{"formula": "Ca/Mo co-substituted Pca2₁ HfO2 (Ca on 6.25% of cation sites, Mo on 6.25% of cation sites)", "case": "stress-free, one quasi-random Hf28Ca2Mo2O64 cell, single domain, axis 1 the long one and 3 along the polarization as counted from fluorite", "xc": "DFT-r2SCAN", "remark": "not checked against measurements", "piezoelectric charge constant d33 [pm/V]": -1.9, "piezoelectric charge constant d31 [pm/V]": -7.7, "piezoelectric charge constant d32 [pm/V]": -2.0, "piezoelectric charge constant d15 [pm/V]": -4.9, "piezoelectric charge constant d24 [pm/V]": 7.9, "film piezoelectric modulus d33,f under substrate clamping, along c [pm/V]": -4.24}
{"formula": "Be and Si co-doped wurtzite AlN (12.5% and 12.5% of cation sites, respectively)", "case": "stress-free, one quasi-random Al36Be6Si6N48 cell, single domain", "xc": "DFT-PBEsol", "remark": "the same calculation in r2SCAN+rVV10 missed its lab check", "piezoelectric charge constant d33 [pm/V]": 5.3, "piezoelectric charge constant d31 [pm/V]": -2.2, "piezoelectric charge constant d15 [pm/V]": -2.6, "film piezoelectric modulus d33,f under substrate clamping, along c [pm/V]": 4.00}
{"formula": "Gd-doped polar orthorhombic HfO2 (Pca2₁) with Gd on 6.25% of cation sites and charge-compensating vacancies on 1.56% of O sites", "case": "stress-free, one quasi-random Hf30Gd2O63 cell, single domain, axis 1 the long one and 3 along the polarization as counted from fluorite", "xc": "r2SCAN+rVV10", "remark": "not checked against measurements", "piezoelectric charge constant d33 [pm/V]": -2.4, "piezoelectric charge constant d31 [pm/V]": -2.1, "piezoelectric charge constant d32 [pm/V]": -2.1, "piezoelectric charge constant d15 [pm/V]": -2.4, "piezoelectric charge constant d24 [pm/V]": 6.6, "film piezoelectric modulus d33,f under substrate clamping, along c [pm/V]": -3.72}
{"formula": "Be and Si co-doped wurtzite GaN (16.7% and 16.7% of cation sites, respectively)", "case": "stress-free, one quasi-random Ga32Be8Si8N48 cell, single domain", "xc": "DFT (LDA)", "remark": "the same calculation in r2SCAN+rVV10 missed its lab check", "piezoelectric charge constant d33 [pm/V]": 2.3, "piezoelectric charge constant d31 [pm/V]": -1.1, "piezoelectric charge constant d15 [pm/V]": -2.2, "film piezoelectric modulus d33,f under substrate clamping, along c [pm/V]": 1.74}
{"formula": "wz-ZnS with a cation-site Cd concentration of 25%", "case": "stress-free, one quasi-random Zn36Cd12S48 cell, single domain", "xc": "DFT-HSE06", "remark": "not checked against measurements", "piezoelectric charge constant d33 [pm/V]": 3.0, "piezoelectric charge constant d31 [pm/V]": -1.7, "piezoelectric charge constant d15 [pm/V]": -4.7, "film piezoelectric modulus d33,f under substrate clamping, along c [pm/V]": 1.82}
{"formula": "Hf0.25Zr0.75O2 (Pca2₁)", "case": "stress-free, one quasi-random Zr24Hf8O64 cell, single domain, axis 1 the long one and 3 along the polarization as counted from fluorite", "xc": "DFT-HSE06", "remark": "not checked against measurements", "piezoelectric charge constant d33 [pm/V]": -1.7, "piezoelectric charge constant d31 [pm/V]": -4.1, "piezoelectric charge constant d32 [pm/V]": -2.2, "piezoelectric charge constant d15 [pm/V]": -3.7, "piezoelectric charge constant d24 [pm/V]": 6.7, "film piezoelectric modulus d33,f under substrate clamping, along c [pm/V]": -3.43}
{"formula": "Y/V co-substituted Pca2₁ ZrO2 (Y on 3.12% of cation sites, V on 3.12% of cation sites)", "case": "stress-free, one quasi-random Zr30YVO64 cell, single domain, axis 1 the long one and 3 along the polarization as counted from fluorite", "xc": "DFT (LDA)", "remark": "not checked against measurements", "piezoelectric charge constant d33 [pm/V]": -3.4, "piezoelectric charge constant d31 [pm/V]": -2.9, "piezoelectric charge constant d32 [pm/V]": -3.3, "piezoelectric charge constant d15 [pm/V]": -2.8, "piezoelectric charge constant d24 [pm/V]": 9.7, "film piezoelectric modulus d33,f under substrate clamping, along c [pm/V]": -5.39}
{"formula": "Zn and Ta co-doped wurtzite AlN (33.3% and 16.7% of cation sites, respectively)", "case": "stress-free, one quasi-random Al24Zn16Ta8N48 cell, single domain", "xc": "r2SCAN+rVV10", "remark": "this method missed its lab check; linear only in small strains", "piezoelectric charge constant d33 [pm/V]": 16.5, "piezoelectric charge constant d31 [pm/V]": -3.3, "piezoelectric charge constant d15 [pm/V]": -2.4, "film piezoelectric modulus d33,f under substrate clamping, along c [pm/V]": 13.21}
{"formula": "Al–Ga co-doped polar o-phase ZrO2 (Pca2_1) with Al on 6.25% and Ga on 6.25% of cation sites, compensated by vacancies on 3.12% of O sites", "case": "stress-free, one quasi-random Zr28Al2Ga2O62 cell, single domain, axis 1 the long one and 3 along the polarization as counted from fluorite", "xc": "DFT-r2SCAN", "remark": "not checked against measurements; the polar phase is strongly distorted", "piezoelectric charge constant d33 [pm/V]": -1.6, "piezoelectric charge constant d31 [pm/V]": -1.2, "piezoelectric charge constant d32 [pm/V]": -3.1, "piezoelectric charge constant d15 [pm/V]": -3.1, "piezoelectric charge constant d24 [pm/V]": 12.8, "film piezoelectric modulus d33,f under substrate clamping, along c [pm/V]": -3.09}
{"formula": "wurtzite GaN with Zn on 33.3% of the cation sites and Ta on 16.7% of the cation sites", "case": "stress-free, one quasi-random Ga24Zn16Ta8N48 cell, single domain", "xc": "DFT-PBEsol", "remark": "the same calculation in r2SCAN+rVV10 missed its lab check", "piezoelectric charge constant d33 [pm/V]": 8.8, "piezoelectric charge constant d31 [pm/V]": -3.4, "piezoelectric charge constant d15 [pm/V]": -2.7, "film piezoelectric modulus d33,f under substrate clamping, along c [pm/V]": 5.92}
{"formula": "Pca2₁ Hf0.5Zr0.5O2 with 3.12% Gd on cation sites and 1.56% F on anion sites", "case": "stress-free, one quasi-random Zr16Hf15GdO63F cell, single domain, axis 1 the long one and 3 along the polarization as counted from fluorite", "xc": "r2SCAN+rVV10", "remark": "not checked against measurements", "piezoelectric charge constant d33 [pm/V]": -2.5, "piezoelectric charge constant d31 [pm/V]": -2.4, "piezoelectric charge constant d32 [pm/V]": -2.4, "piezoelectric charge constant d15 [pm/V]": -2.6, "piezoelectric charge constant d24 [pm/V]": 7.5, "film piezoelectric modulus d33,f under substrate clamping, along c [pm/V]": -4.03}
{"formula": "Pca2₁ HfO2 with 3.12% Ta on cation sites and 1.56% N on anion sites", "case": "stress-free, one quasi-random Hf31TaO63N cell, single domain, axis 1 the long one and 3 along the polarization as counted from fluorite", "xc": "DFT-r2SCAN", "remark": "not checked against measurements", "piezoelectric charge constant d33 [pm/V]": -1.4, "piezoelectric charge constant d31 [pm/V]": -4.1, "piezoelectric charge constant d32 [pm/V]": -1.8, "piezoelectric charge constant d15 [pm/V]": -3.5, "piezoelectric charge constant d24 [pm/V]": 6.8, "film piezoelectric modulus d33,f under substrate clamping, along c [pm/V]": -3.02}
{"formula": "polar orthorhombic (Pca21) Hf0.5Zr0.5O2 with Y on 6.25% of the cation sites, Gd on 6.25% of the cation sites and compensating vacancies on 3.12% of the O sites", "case": "stress-free, one quasi-random Hf14Zr14Y2Gd2O62 cell, single domain, axis 1 the long one and 3 along the polarization as counted from fluorite", "xc": "DFT-r2SCAN", "remark": "not checked against measurements", "piezoelectric charge constant d33 [pm/V]": -0.7, "piezoelectric charge constant d31 [pm/V]": 0.6, "piezoelectric charge constant d32 [pm/V]": -3.0, "piezoelectric charge constant d15 [pm/V]": 2.1, "piezoelectric charge constant d24 [pm/V]": 9.3, "film piezoelectric modulus d33,f under substrate clamping, along c [pm/V]": -1.60}
{"formula": "Al–Ga co-doped polar o-phase Hf0.5Zr0.5O2 (Pca2_1) with Al on 3.12% and Ga on 3.12% of cation sites, compensated by vacancies on 1.56% of O sites", "case": "stress-free, one quasi-random Hf15Zr15AlGaO63 cell, single domain, axis 1 the long one and 3 along the polarization as counted from fluorite", "xc": "DFT (LDA)", "remark": "not checked against measurements", "piezoelectric charge constant d33 [pm/V]": -2.9, "piezoelectric charge constant d31 [pm/V]": -2.2, "piezoelectric charge constant d32 [pm/V]": -2.0, "piezoelectric charge constant d15 [pm/V]": -4.7, "piezoelectric charge constant d24 [pm/V]": 16.8, "film piezoelectric modulus d33,f under substrate clamping, along c [pm/V]": -4.25}
{"formula": "polar orthorhombic (Pca21) ZrO2 with Si on 6.25% of the cation sites and uncompensated vacancies on 3.12% of the O sites", "case": "stress-free, one quasi-random Zr30Si2O62 cell, single domain, axis 1 the long one and 3 along the polarization as counted from fluorite", "xc": "DFT-PBEsol", "remark": "not checked against measurements", "piezoelectric charge constant d33 [pm/V]": -2.4, "piezoelectric charge constant d31 [pm/V]": -2.4, "piezoelectric charge constant d32 [pm/V]": -1.7, "piezoelectric charge constant d15 [pm/V]": -2.3, "piezoelectric charge constant d24 [pm/V]": 10.6, "film piezoelectric modulus d33,f under substrate clamping, along c [pm/V]": -3.72}
{"formula": "wz-Ga0.75Sc0.25N with a cation-site Al concentration of 50%", "case": "stress-free, one quasi-random Al24Sc12Ga12N48 cell, single domain", "xc": "DFT-HSE06", "remark": "the same calculation in r2SCAN+rVV10 missed its lab check", "piezoelectric charge constant d33 [pm/V]": 12.1, "piezoelectric charge constant d31 [pm/V]": -4.5, "piezoelectric charge constant d15 [pm/V]": -2.7, "film piezoelectric modulus d33,f under substrate clamping, along c [pm/V]": 7.68}
{"formula": "polar orthorhombic (Pca21) HfO2 with Al on 6.25% of the cation sites, Si on 3.12% of the cation sites and compensating vacancies on 1.56% of the O sites", "case": "stress-free, one quasi-random Hf29Al2SiO63 cell, single domain, axis 1 the long one and 3 along the polarization as counted from fluorite", "xc": "DFT (LDA)", "remark": "not checked against measurements; uncertain, as one strain is very soft", "piezoelectric charge constant d33 [pm/V]": -2.1, "piezoelectric charge constant d31 [pm/V]": -1.8, "piezoelectric charge constant d32 [pm/V]": -3.7, "piezoelectric charge constant d15 [pm/V]": -9.4, "piezoelectric charge constant d24 [pm/V]": 13.0}
{"formula": "wurtzite AlN co-doped with Ca on 4.17% of cation sites and O on 4.17% of anion sites", "case": "stress-free, one quasi-random Al46Ca2N46O2 cell, single domain", "xc": "DFT-PBEsol", "remark": "the same calculation in r2SCAN+rVV10 missed its lab check", "piezoelectric charge constant d33 [pm/V]": 7.3, "piezoelectric charge constant d31 [pm/V]": -3.0, "piezoelectric charge constant d15 [pm/V]": -3.5, "film piezoelectric modulus d33,f under substrate clamping, along c [pm/V]": 5.26}
{"formula": "Zn and Ge co-doped wurtzite AlN (16.7% and 16.7% of cation sites, respectively)", "case": "stress-free, one quasi-random Al32Zn8Ge8N48 cell, single domain", "xc": "DFT (LDA)", "remark": "the same calculation in r2SCAN+rVV10 missed its lab check", "piezoelectric charge constant d33 [pm/V]": 4.4, "piezoelectric charge constant d31 [pm/V]": -2.1, "piezoelectric charge constant d15 [pm/V]": -3.7, "film piezoelectric modulus d33,f under substrate clamping, along c [pm/V]": 3.25}
{"formula": "Ca and Si co-doped wurtzite GaN (8.33% and 8.33% of cation sites, respectively)", "case": "stress-free, one quasi-random Ga40Ca4Si4N48 cell, single domain", "xc": "r2SCAN+rVV10", "remark": "this method missed its lab check", "piezoelectric charge constant d33 [pm/V]": 3.4, "piezoelectric charge constant d31 [pm/V]": -1.7, "piezoelectric charge constant d15 [pm/V]": -4.2, "film piezoelectric modulus d33,f under substrate clamping, along c [pm/V]": 2.33}
{"formula": "Be and Hf co-doped wurtzite GaN (25% and 25% of cation sites, respectively)", "case": "stress-free, one quasi-random Ga24Be12Hf12N48 cell, single domain", "xc": "r2SCAN+rVV10", "remark": "this method missed its lab check", "piezoelectric charge constant d33 [pm/V]": 10.5, "piezoelectric charge constant d31 [pm/V]": -3.9, "piezoelectric charge constant d15 [pm/V]": -1.0, "film piezoelectric modulus d33,f under substrate clamping, along c [pm/V]": 6.89}
{"formula": "O-doped wurtzite AlN with O on 6.25% of anion sites and charge-compensating vacancies on 2.08% of cation sites", "case": "stress-free, Al47N45O3 cell, single domain", "xc": "DFT-PBEsol", "remark": "the same calculation in r2SCAN+rVV10 missed its lab check", "piezoelectric charge constant d33 [pm/V]": 6.3, "piezoelectric charge constant d31 [pm/V]": -2.7, "piezoelectric charge constant d15 [pm/V]": -3.3, "film piezoelectric modulus d33,f under substrate clamping, along c [pm/V]": 4.63}
{"formula": "Bi-doped polar orthorhombic ZrO2 (Pca2₁) with Bi on 6.25% of cation sites and charge-compensating vacancies on 1.56% of O sites", "case": "stress-free, one quasi-random Zr30Bi2O63 cell, single domain, axis 1 the long one and 3 along the polarization as counted from fluorite", "xc": "DFT-PBEsol", "remark": "not checked against measurements", "piezoelectric charge constant d33 [pm/V]": -2.1, "piezoelectric charge constant d31 [pm/V]": -3.0, "piezoelectric charge constant d32 [pm/V]": -3.4, "piezoelectric charge constant d15 [pm/V]": -4.0, "piezoelectric charge constant d24 [pm/V]": 9.5, "film piezoelectric modulus d33,f under substrate clamping, along c [pm/V]": -4.24}
{"formula": "Pca2₁ Hf0.5Zr0.5O2 with 6.25% Y on cation sites and 3.12% F on anion sites", "case": "stress-free, one quasi-random Hf15Zr15Y2O62F2 cell, single domain, axis 1 the long one and 3 along the polarization as counted from fluorite", "xc": "DFT-PBEsol", "remark": "not checked against measurements", "piezoelectric charge constant d33 [pm/V]": -2.2, "piezoelectric charge constant d31 [pm/V]": -2.3, "piezoelectric charge constant d32 [pm/V]": -2.4, "piezoelectric charge constant d15 [pm/V]": -2.8, "piezoelectric charge constant d24 [pm/V]": 8.4, "film piezoelectric modulus d33,f under substrate clamping, along c [pm/V]": -3.72}